La₆NSe₃S₂ (space group C2/m), neutral Sᵢ, 36-atom cell | DFT (LDA) | density of electronic states g(E) within roughly 0.4 eV on either side of the Fermi level 0.358 states/eV per atom
Hf₅Ti₃C₈ (space group P1) | DFT-r2SCAN | density of electronic states g(E) within roughly 0.4 eV on either side of the Fermi level 0.138 states/eV per atom
YScSb₂ (space group R3̄m), Lu_Y, 1 in 7 | DFT-r2SCAN | density of electronic states g(E) within roughly 0.4 eV on either side of the Fermi level 0.143 states/eV per atom
K₃TiNb₂O₉ (space group P3̄m1), neutral Nb_K (site 2 of 2), 30-atom cell | HISS | density of electronic states g(E) within roughly 0.4 eV on either side of the Fermi level 0.000 states/eV per atom
HfPd₁₂In₃ (space group P4/mmm), Pt_Pd (site 2 of 5), 1 in 24 | DFT-PBEsol | density of electronic states g(E) within roughly 0.4 eV on either side of the Fermi level 0.649 states/eV per atom
CeGaO₃ (space group Pnma) | PBEsol+SOC | density of electronic states g(E) within roughly 0.4 eV on either side of the Fermi level 1.285 states/eV per atom | largest local spin magnetic moment μ_spin 0.916 μ_B | maximum absolute m_orb over all atomic sites 0.921 μ_B
PtCu₈ (space group I4/mmm), neutral V_Cu (next to 10 Cu and 2 Pt), 27-atom cell | DFT-r2SCAN | density of electronic states g(E) within roughly 0.4 eV on either side of the Fermi level 0.315 states/eV per atom
Ca₂AuGa (space group Fm3̄m) | N12 | density of electronic states g(E) within roughly 0.4 eV on either side of the Fermi level 0.597 states/eV per atom
ZnMn₂Te₄ (space group I4₁/amd) | BLYP | density of electronic states g(E) within roughly 0.4 eV on either side of the Fermi level 0.492 states/eV per atom | spin polarization ratio near the Fermi energy 46.69 % | largest local spin magnetic moment μ_spin 4.000 μ_B
Ta7NbN8 (space group P-6m2) | r2SCAN+D3(BJ)+SOC | density of electronic states g(E) within roughly 0.4 eV on either side of the Fermi level 0.158 states/eV per atom | alloy formation enthalpy from the P63/mmc parent compounds NbN and TaN -1.913 meV/atom
Rh₂NiZn₃ (space group P4/mmm) | DFT-PBEsol | density of electronic states g(E) within roughly 0.4 eV on either side of the Fermi level 0.652 states/eV per atom
Ge2Si3C5, Pb substituting for Si (site 2 of 3) in a sheet, 1 in 12 | DFT-PBEsol | density of electronic states g(E) within roughly 0.4 eV on either side of the Fermi level 0.136 states/eV per atom
Pd₃Bi₂S₂ (space group I2₁3), Sb_Bi, 1 in 8 | BEEF-vdW | density of electronic states g(E) within roughly 0.4 eV on either side of the Fermi level 0.280 states/eV per atom
BaPdAgSb₂ (space group P4/nmm) | DFT-HSE06 | density of electronic states g(E) within roughly 0.4 eV on either side of the Fermi level 0.327 states/eV per atom
ZrCu₂Ga (space group Fm3̄m), Hg_Ga, 1 in 8 | DFT-HSE06 | density of electronic states g(E) within roughly 0.4 eV on either side of the Fermi level 0.232 states/eV per atom
Mo₂Se₃Te (space group Pm), In_Mo (next to 2 Mo, 5 Se and 1 Te), 1 in 8 | MS0 | density of electronic states g(E) within roughly 0.4 eV on either side of the Fermi level 0.296 states/eV per atom